MoNi₄Pd₄ (space group I4/mmm); GGA-PBE; ρ: 10.42 g cm⁻³; atomization energy per atom: 4.46 eV/atom; Fermi-level density of states: 1.14 per eV per atom
K₂PtAs₂ (space group Cmcm); r²SCAN; ρ: 5.14 g cm⁻³; decomposition energy (negative if stable): 179 meV/atom; atomization energy per atom: 3.07 eV/atom; Fermi-level density of states: 0.74 per eV per atom
YScSe₂ (space group R-3m), no spin; r²SCAN; ρ: 5.48 g cm⁻³; atomization energy per atom: 5.20 eV/atom; Fermi-level density of states: 0.55 per eV per atom
ZnCrF6 (space group R-3); r2SCAN+U; ρ: 4.02 g cm⁻³; decomposition energy (negative if stable): -33 meV/atom
HfTi₂N₃Cl₃ (space group Pmmn); r2SCAN+rVV10; ρ: 4.44 g cm⁻³; decomposition energy (negative if stable): 27 meV/atom; atomization energy per atom: 5.83 eV/atom
Y₂C₆Sb (space group P-3m1); r2SCAN+rVV10; ρ: 4.85 g cm⁻³; decomposition energy (negative if stable): 81 meV/atom; atomization energy per atom: 6.79 eV/atom; Fermi-level density of states: 0.20 per eV per atom
VSe (space group P4/nmm); r2SCAN+rVV10; ρ: 5.10 g cm⁻³; atomization energy per atom: 4.50 eV/atom; Fermi-level density of states: 0.048 per eV per atom
NbVMoO₈ (space group P1); r²SCAN; ρ: 4.11 g cm⁻³; decomposition energy (negative if stable): 47 meV/atom; atomization energy per atom: 6.02 eV/atom
scheelite LiYF₄; GGA-PBE; ρ: 3.86 g cm⁻³; decomposition energy (negative if stable): -36 meV/atom; atomization energy per atom: 5.50 eV/atom; vs measured: density 3.968 g/cm³
Heusler LuPd₂In; GGA-PBE; ρ: 10.96 g cm⁻³; decomposition energy (negative if stable): -51 meV/atom; atomization energy per atom: 4.30 eV/atom; Fermi-level density of states: 0.47 per eV per atom
DyTiGe (space group P4/nmm); GGA-PBE; ρ: 7.43 g cm⁻³; decomposition energy (negative if stable): -19 meV/atom; Fermi-level density of states: 0.75 per eV per atom
EuSO4 (space group Pnma); r²SCAN; ρ: 5.36 g cm⁻³; decomposition energy (negative if stable): -74 meV/atom; atomization energy per atom: 5.10 eV/atom; vs measured: density 5.409 g/cm³ (BaSO4 type, X-ray diffraction)
NaMnO₂ (space group I-42d); r2SCAN+U; ρ: 3.79 g cm⁻³; decomposition energy (negative if stable): 209 meV/atom; vs measured: NaMnO2 (β, Pmmn): density 4.2 g/cm³
MgHf₂TaN₅ (space group Cm); r2SCAN+rVV10; ρ: 9.24 g cm⁻³; decomposition energy (negative if stable): 54 meV/atom; atomization energy per atom: 6.90 eV/atom
LiH (space group F-43m); GGA-PBE; ρ: 0.67 g cm⁻³; decomposition energy (negative if stable): 48 meV/atom; atomization energy per atom: 2.31 eV/atom; vs measured: LiH (Fm-3m): density 0.7754 g/cm³ (single crystal, 298 K, 92.5% 7Li), cohesive energy 112.5 kcal/mol (298 K)
CaMgTe₂ (space group Pna2₁); r²SCAN; ρ: 3.68 g cm⁻³; decomposition energy (negative if stable): 131 meV/atom; atomization energy per atom: 3.45 eV/atom